Simulation summary

low-density amorphous InGaZnO4 (5.53 g/cm³), Ga atom (bonded to 4 O; 3.98 Å from the defect) at an O vacancy holding one H (charge -1; as H on metal; the missing O was bonded to 1 Ga and 3 Zn; nearest metals Zn at 2.0 Å, Ga at 2.2 Å, Zn at 2.5 Å, Zn at 2.5 Å and Zn at 2.7 Å) by LAK on r²SCAN geometries (remark: such values missed their lab check; a learned potential made the glass; it may ionize in a larger cell; metals trap two of the electrons, and in HSE06 such forms are almost never as stable as charge +1) -> C_Q(⁷¹Ga) 24.4 MHz